Calculations on Ti(CH3NCH2)(N(CH3)2)3 adsorbed on Al-terminated γ-TiAl(110) with rev-vdW-DF2 yield a shortest adsorbate-to-substrate Ti–Al bond distance of 2.94 Å, a shortest Ti_ads–Ti_surf distance of 2.95 Å, a shortest adsorbate-to-substrate C–Al bond distance of 2.12 Å, a shortest adsorbate-to-substrate C–Ti bond distance of 2.48 Å, a shortest adsorbate-to-substrate H–Ti bond distance of 2.03 Å and a shortest adsorbate-to-substrate N–Al bond distance of 1.96 Å. With rev-vdW-DF2, we obtain for TiCp adsorbed on Al-terminated Al3Ti(110) a shortest adsorbate-to-substrate Ti–Al bond distance of 2.65 Å, a maximum Ti–C bond distance in the adsorbate of 2.38 Å and a largest C-C bond length inside the adsorbate of 1.43 Å.